First-principles data

crystal  symmetry  method  density ρ [g/cm³]  E_hull (compound itself excluded from the hull) [meV atom⁻¹]  cohesion energy [eV per atom]  density of states at the Fermi level [per eV per atom]
GeNTa₂  P6₃/mmc  r2SCAN  13.37  269  6.72  0.45